{"compound": "BaFe2S3", "space_group": "Cmcm", "system": "(110) surface, 20.3 Å film", "method": "r2SCAN meta-GGA", "remark": "doubtful: it includes the strain energy of another functional's geometry", "surface formation energy [J/m2]": 0.42}
{"compound": "W₂Mo", "space_group": "Fmmm", "system": "(010) facet, t_film = 6.7 Å", "method": "DFT (PBEsol)", "surface formation energy [J/m2]": 3.48}
{"compound": "NaNCO", "space_group": "R3m", "system": "(11-20) facet, t_film = 3.5 Å", "method": "r2SCAN+rVV10", "remark": "doubtful: it includes the strain energy of another functional's geometry", "surface formation energy [J/m2]": 0.29}
{"compound": "trigonal Te", "space_group": "P3121", "system": "(0001) surface, 6.0 Å film", "method": "RPBE+D3", "remark": "doubtful: it includes the strain energy of another functional's geometry", "surface formation energy [J/m2]": 0.32}
{"compound": "indium monoantimonide-I", "system": "(110) facet, t_film = 9.4 Å", "method": "r2SCAN meta-GGA", "remark": "doubtful: it includes the strain energy of another functional's geometry", "surface formation energy [J/m2]": 0.44}
{"compound": "hexagonal rhenium diboride", "system": "(10-10) facet, t_film = 10.1 Å", "method": "DFT (PBE)", "surface formation energy [J/m2]": 3.20}
{"compound": "B2 CoFe", "space_group": "Pm-3m", "system": "(110) surface, 8.0 Å film", "method": "EAM (force field)", "surface formation energy [J/m2]": 1.75}
{"compound": "Na₆SbBi", "space_group": "P-6m2", "system": "(11-20) facet, t_film = 8.1 Å", "method": "MACE-MPA-0 (machine-learned potential)", "surface formation energy [J/m2]": 0.33}
{"compound": "Al₃As₂Sb", "space_group": "Imm2", "system": "(100) facet, t_film = 6.2 Å", "method": "DFT (PBEsol)", "surface formation energy [J/m2]": 0.76}
{"compound": "NiAs-type chromium(II) telluride", "system": "(10-10) facet, t_film = 14.3 Å", "method": "DFT (PBE)", "surface formation energy [J/m2]": 0.42}
{"compound": "rock-salt titanium(III) nitride", "system": "(110) facet, t_film = 6.0 Å", "method": "PW91", "remark": "doubtful: it includes the strain energy of another functional's geometry", "surface formation energy [J/m2]": 2.71}
{"compound": "BeSnP₂", "space_group": "I-42d", "system": "(110) facet, t_film = 9.5 Å", "method": "SevenNet-0 (machine-learned potential)", "surface formation energy [J/m2]": 0.73}
{"compound": "barium fluorogermanate (BaGeF₆)", "space_group": "R-3m", "system": "(11-20) facet, t_film = 11.2 Å", "method": "vdW-DF-cx", "remark": "doubtful: it includes the strain energy of another functional's geometry", "surface formation energy [J/m2]": 0.38}
{"compound": "copper chromium disulfide (CuCrS₂)", "space_group": "R3m", "system": "(11-20) facet, t_film = 3.5 Å", "method": "DFT (PBE)", "remark": "doubtful: it includes the strain energy of another functional's geometry", "surface formation energy [J/m2]": 0.51}
{"compound": "η-TiNi₃", "system": "(0001) facet, t_film = 18.7 Å", "method": "r2SCAN+rVV10", "remark": "doubtful: it includes the strain energy of another functional's geometry", "surface formation energy [J/m2]": 2.63}
{"compound": "ordered Ta₀.₅Nb₀.₅N", "space_group": "Imm2", "system": "(100) facet, t_film = 4.4 Å", "method": "DFT (PBE)", "surface formation energy [J/m2]": 2.99}